Simulation summary

clean copper (111) surface, reaction Ru(PhEt)(Et-chd) → Ru(PhEt)* + Et-chd* (Ru(PhEt)(Et-chd) = (1-ethyl-1,4-cyclohexadiene)(ethylbenzene)ruthenium) at a full inhibitor layer of acetic acid (bound by AcOH → C2H3O2* + ½ H2; 6.7 per nm²), 1.48 nm² surface unit cell, gas-phase pressure of 10 Pa by transition-state theory on r²SCAN+rVV10 (remark: not checked against measurements; a surface atom is drawn up, over an unknown barrier; from a constrained structure, not a true saddle; the final products' energy is unknown; with estimated vibrations) → log10 of the net rate per site in s⁻¹, ignoring competing reactions (150 °C) -29.5, log10 of the net rate per site in s⁻¹, ignoring competing reactions (250 °C) -23.8, log10 of the net rate per site in s⁻¹, ignoring competing reactions (350 °C) -19.8